PBEsol ΔSCF on r2SCAN+rVV10 geometries predicts that an F atom (in F5Mo; bonded to Mo; F-Mo 1.87 Å) of reacted MoF6 (split into F5Mo (on O) and F (on Hf)) on aminated monoclinic HfO2(001) with 3.8 × 10¹⁴ cm⁻² bridging NH2 and 3.8 × 10¹⁴ cm⁻² bridging OH (adsorbed at a surface density of 0.95 × 10¹⁴ per cm²) (remark: its lab check passed, but had no case like this; the surface is metastable, as it has a lower form; other products may be lower; less sure, as electrons probably drifted into a level that the hole pulls down) has a F 1s binding energy (referenced to the vacuum level of the adsorbate-free surface, calibrated to one measured line) of 688.60 eV.

PBEsol ΔSCF on r2SCAN+rVV10 geometries gives an F atom (bonded to Si and Ge of the surface) of reacted XeF2 (split into Xe (with no bond to the surface), F (on Ge and Si) and F (on Si)) on (2×1)-reconstructed Si0.5Ge0.5(100) with each dimer atom capped by a single Cl (adsorbed at a surface density of 0.82 × 10¹⁴ per cm²) (remark: its lab check passed, but had no case like this; one random arrangement of the alloy; other products may be lower) a F 1s binding energy (referenced to the vacuum level of the adsorbate-free surface, calibrated to one measured line) of 691.73 eV.

HSE06 ΔSCF on r2SCAN+rVV10 geometries predicts that a surface F atom (bonded to Zn, and to Hf of the adsorbate; 0.3 Å below the adsorbate-free surface's top heavy atom) beside intact adsorbed HfCl4 on fluorinated wurtzite ZnO(10-10), with 11.9 F per nm² (coverage 0.75 per nm²) (remark: its lab check passed, but had no case like this; the surface is metastable, as it has a lower form; at best metastable, as a reacted form is lower; a bond of the surface opens) has a F 1s binding energy (referenced to the vacuum level of the adsorbate-free surface, calibrated to one measured line) of 692.14 eV.

HSE06 ΔSCF on r2SCAN+rVV10 geometries predicts that an F atom (bonded to H, and to Si of the surface) of intact adsorbed HF on pristine β-Si3N4(10-10) (adsorbed at a surface density of 0.76 × 10¹⁴ per cm²) (remark: its lab check passed, but had no case like this; at best metastable, as a reacted form is lower; less sure, as electrons probably drifted into a level that the hole pulls down) has a F 1s binding energy (referenced to the vacuum level of the adsorbate-free surface, calibrated to one measured line) of 695.92 eV.

PBEsol ΔSCF on HSE06+D3(BJ) geometries predicts that an added F atom (bonded to 2 W at 2.10 to 2.11 Å with an angle of 100°; 2.1 Å into the monolayer WSe2 from the interface) at a Se vacancy with added 2 F (charge -1; spin moment 1 μB; 1.3 Å into the monolayer WSe2 from the interface) in a stack of amorphous HfO2/monolayer WSe2 stack (remark: atoms' shifts narrowly missed their lab check; one small model of the interface; the mean of any spin-split line) has a F 1s binding energy referenced to the valence band maximum of monolayer WSe2, single-line calibrated of 684.48 eV.

HSE06 ΔSCF on r2SCAN+rVV10 geometries predicts that an F atom (bonded to Ti of the surface) of intact adsorbed ClF3 on hydroxylated anatase TiO2(001) surface (4.7 terminal OH/nm²) (adsorbed at a surface density of 0.78 × 10¹⁴ per cm²) (remark: its lab check passed, but had no case like this; the real surface's full reconstruction is left out; partly dissociated, with a bond stretched by over 18%) has a F 1s binding energy (referenced to the vacuum level of the adsorbate-free surface, calibrated to one measured line) of 689.77 eV.

HSE06 ΔSCF predicts that an added F atom (bonded to 2 Al at 1.82 to 1.88 Å with an angle of 166°; 2.9 Å into the amorphous Al2O3 from the interface) at an O vacancy with added 2 F (charge 0; 2.3 Å into the amorphous Al2O3 from the interface) in a stack of amorphous Al2O3 on an amorphous InGaZnO4 substrate (remark: atoms' shifts narrowly missed their lab check; one small model of the interface) has a core-level F 1s binding energy (on a scale that puts the mean O 1s line of the amorphous Al2O3 at 531 eV, calibrated to one measured line of each element) of 685.97 eV.

r2SCAN ΔSCF gives an added F atom (bonded to 1 Ti at 2.12 Å and 2 Zr at 2.14 to 2.25 Å; 2.1 Å into the orthorhombic Hf0.5Zr0.5O2 from the electrode's outer plane that the polarization points away from) at interstitial F (2.1 Å into the orthorhombic Hf0.5Zr0.5O2 from the electrode's outer plane that the polarization points away from) in a stack of o-phase Hf0.5Zr0.5O2 MIM stack (TiN(111) electrodes, O excess of 5.6 atoms nm⁻²) (remark: atoms' shifts narrowly missed their lab check; one small model of the interface; the oxide has a head-to-head domain wall; the oxide's binding energies are probably too high) a F 1s BE (vs. EF, calibrated to one measured line) of 685.95 eV.

r2SCAN ΔSCF on r2SCAN+rVV10 geometries gives an F atom (bonded to Ti of the surface; accepting an H bond from N; one of 2 alike) of reacted SF6 (split into F4S (with no bond to the surface) and 2 × F (on Ti)) on TiN(111) with NH adsorbed at 100% of the lattice positions that the next N atoms would occupy (adsorbed at a surface density of 1.08 × 10¹⁴ per cm²) (remark: its lab check passed, but had no case like this; an idealized termination; other products may be lower) a F 1s core-level binding energy relative to EF (calibrated against one experimental peak) of 684.06 eV.